Computed values

compound & space group & case & method & remark & result \\
\hline
the gas-phase reaction Pt(CH3)2(CO)2 → Pt(CH3)(CO)2 + CH3 & - & - & ωB97M(2)//PBE0-D3(BJ) & not checked against measurements & reaction enthalpy at 298 K 284.6 kJ/mol \\
H-terminated Si(100)-(2×1) (one H per dimer atom) after addition of 1.7 HF per nm² & - & recoil ejection of SiF2 from the surface, kick along the outward normal to the group SiF2 as a whole, which has 2 Si-Si bonds to the surface and whose Si lies 1.38 Å below the highest atom, 1.18 nm² cell at 0 K & RPBE on r²SCAN geometries & the same calculation in r2SCAN missed its lab check on differences between elements' cohesive energies & frozen-fragment dissociation energy for loss of neutral SiF2 2.83 eV \\
amorphous In-Ga-Zn-O (In:Ga:Zn = 4:2:3) & - & O atom (bonded to 1 In and 2 Zn; 3.66 Å from the defect) at an O vacancy (charge +2; the missing O was bonded to 3 In; nearest metals In at 2.3 Å, In at 2.4 Å, In at 2.7 Å, Ga at 3.0 Å and Zn at 3.1 Å) & HSE06 on r²SCAN geometries & such values missed their lab check; a learned potential made the glass; includes a lasting rearrangement of the glass & electric quadrupole coupling constant C_Q of the O-17 nucleus 3.79 MHz \\
hydroxyl-covered (0001) face of alpha-Al2O3 with 15.3 bridged OH groups/nm² & - & band of the bend of OH bonded to two Al (the 3rd highest in wavenumber of 3 such; one mode per cell) at the reacting site before the step O-H* + MoCl5 → O-MoCl4* + HCl, 1.4 nm² cell & r²SCAN+rVV10 & not checked against measurements; less sure, as it couples to atoms that were held & infrared intensity per cell for polarization perpendicular to the surface 3.4 km/mol \\
amorphous In-Ga-Zn-O (In:Ga:Zn = 1:1:4) & - & O atom (bonded to 1 Ga and 3 Zn at 1.91 to 2.13 Å), defect-free, quenched sample 4 & LAK on r²SCAN geometries & such values missed their lab check; a learned potential made the glass & electric quadrupole coupling constant C_Q of the O-17 nucleus 2.89 MHz \\
interstitial O at the asymmetric 61.9° grain boundary (1 -5 5)/(-7 -1 1) (Σ17) in fluorite CoSi2 & - & site ranked 11 of 77 from the most stable by a learned potential, 0.99 solute atoms per nm² & r2SCAN meta-GGA & may depend on the cell's size & minimum O-Si distance 1.64 angstrom; Voronoi volume of the oxygen solute atom 12.5 Å^3 \\
HfO2 on InGaZn4O7 (both amorphous) & - & O atom (bonded to 1 H at 0.97 Å, 2 Zn at 2.10 to 2.12 Å and 1 Hf at 2.25 Å; bonded to the added H; 1.3 Å into the amorphous InGaZn4O7 from the interface) at an O vacancy with added 2 H (charge +4; 1.2 Å into the amorphous InGaZn4O7 from the interface) in a stack & PBEsol ΔSCF on HSE06 geometries & atoms' shifts narrowly missed their lab check; one small model of the interface; includes a wider rearrangement of the stack; the passivant doesn't stay bonded at the defect & O 1s core-level shift relative to the same atom in the defect-free structure 2.49 eV; initial-state contribution to the O 1s core-level shift relative to the same atom without the defect 1.81 eV; ΔEB^final(O 1s), screening term only, vs. the same atom without the defect 0.68 eV \\
the gas-phase dissociative electron attachment e⁻ + SiMe(SiH3) → Si(SiH3)⁻ + CH3 & - & - & B2GP-PLYP-D3(BJ)//ωB97X-D3(BJ) & not checked against measurements & thermochemical reaction threshold ΔE(0 K) 1.30 eV \\
beta-Si3N4 & P63/m & Zn on Si's site, charge -1, spin 1/2, about Cs symmetry, nucleus: Si with 4 N at 1.72 to 1.74 Å, 1.74 Å from the atom with the most spin, mean of 2 alike & PBEsol on HSE06 geometries & - & site spin magnetisation (Voronoi-cell integration) 0.006 electrons \\
amorphous InGaZnO4 & - & one H2 molecule & rev-vdW-DF2 on r²SCAN+rVV10 geometries & not checked against measurements; a learned potential made the glass; for the intact gas, which may also react with the glass; in some cells the energy may include a settling of the glass & solution energy E_sol at the lowest-energy site (gas-phase reference, negative = bound, median over 5 simulation cells) 0.31 eV \\
decomposition of adsorbed CH2NH2 to adsorbed CH2NH and adsorbed H on silicon-terminated HfSi(210) (indexed with b < c < a) & - & - & RPBE//rev-vdW-DF2 & - & barrier height from the adsorbed reactant to the transition state 0.99 eV \\
cleavage of the Si-H bond in SiF3-H by aqueous F⁻ & - & 3 further explicit waters, etchant at 1 mol/L, associative path & ωB97M-V/SMD//B3LYP-D4 & this method missed its lab check & gas-phase electronic component of the free-energy barrier at 25 °C 148.0 kJ/mol; ΔΔG‡_solv (continuum model, 25 °C) -77.7 kJ/mol; zero-point energy contribution to the Gibbs free energy of activation at 25 °C -5.4 kJ/mol; thermal correction to ΔH‡ at 25 °C (ZPE not included) -8.6 kJ/mol; entropic component of the activation free energy (−TΔS, 25 °C) 19.9 kJ/mol \\
periclase (MgO) & - & interstitial N atom, charge -1, no free-carrier scattering, 1e20 defects/cm³ & PBEsol (partly with r²SCAN force constants) + T-matrix and Boltzmann transport & the same calculation in r2SCAN missed its lab check on dopants that give free carriers; the defect's scattering is probably a little low; rough, as an atom is too loosely held to be harmonic & lattice contribution to the thermal conductivity at 200 K 40.5 W/m·K; lattice contribution to the thermal conductivity at 400 K 26.4 W/m·K; lattice contribution to the thermal conductivity at 600 K 18.4 W/m·K \\
In4AsP3 & P-43m & interstitial Cu, an ordered alloy & HSE06 hybrid DFT & - & minimum Cu–P interatomic distance in charge state +1 2.45 angstrom \\
bare Cu(111) surface & - & N atom (bonded to 3 H, and to Cu of the surface) of intact adsorbed NH3, coverage 1.14 per nm² & r²SCAN+rVV10 & - & shortest N–H bond length 1.01 angstrom; longest N–H bond length 1.02 angstrom; adsorbate–surface N–Cu bond length 2.08 angstrom; height along the surface normal, measured from the adsorbate-free slab's topmost heavy atom 2.2 angstrom \\
amorphous In-Ga-Zn-O (In:Ga:Zn = 1:1:2) & - & In atom (neighbours O at 2.09, 2.12, 2.14 and 2.20 Å; H at 1.85 Å; nearest metal Zn at 2.97 Å; 1.85 Å from the defect) at an O vacancy holding one H (charge +1; as H on metal; the missing O was bonded to 1 In, 1 Ga and 2 Zn; nearest metals Zn at 1.6 Å, In at 2.0 Å, Ga at 2.5 Å, Zn at 3.1 Å and Zn at 3.3 Å) & HSE06 on r²SCAN geometries & such values missed their lab check, which had only other elements; a learned potential made the glass; includes a lasting rearrangement of the glass & ¹¹⁵In nuclear quadrupole coupling constant (C_Q) 154 MHz; quadrupole asymmetry parameter η 0.61 \\